CNH2 adsorbed on Ni(111) was studied in rev-vdW-DF2, where its nearest surface Ni distance from adsorbate C equals 1.85 Å, its C–N bond length in the adsorbate equals 1.34 Å and its N–H bond length in the adsorbate equals 1.02 Å.

Within rev-vdW-DF2, CH3CNHCH2 adsorbed on Ni-terminated δ-Ni2Si(100) (axes b < a < c) is found to have a nearest surface Ni distance from adsorbate C of 1.88 Å, a longest carbon-nitrogen bond length in the adsorbate of 1.46 Å and an intramolecular C–C bond length of the adsorbed species of 1.50 Å.